First-principles data

Formula, Case, Method, q_Bader of the reacting W atom at the transition state [e], q_Bader of the reacting Zr atom at the transition state [e]
bare W(110), "reaction [C5H14NSi]* + Zr(NMe2)4 → NMe2* + [C5H14NSi]Zr(NMe2)3* (Zr(NMe2)4 = tetrakis(dimethylamido)zirconium) at a full inhibitor layer of (dimethylamino)trimethylsilane (bound by SiMe3(NMe2) → SiC5H14N* + ½ H2; 2.0 per nm²), 1.48 nm² cell", r2SCAN+rVV10, 0.32, 2.33